DFT results

According to r²SCAN, AlAg₆ (space group I4/mmm) has a shear modulus of 30.4 GPa, a Young's modulus of 83.3 GPa, a Poisson ratio of 0.37, a density of 9.43 g/cm³, a hydrostatic bulk modulus of 105 GPa and a universal anisotropy index of 1.7.
At the r²SCAN level, Ga₂Ba (space group Imma) shows an electrons per atom (filled shells, Ba 5p) of 5.9, a band centre from the Fermi level (filled shells, Ba 5p) of -14.05 eV, an electrons per atom (filled shells, Ga 4s) of 1.3, a band centre from the Fermi level (filled shells, Ga 4s) of -6.23 eV, an electrons per atom (filled shells, Ga 4p) of 2.5 and a band centre from the Fermi level (filled shells, Ga 4p) of -2.53 eV.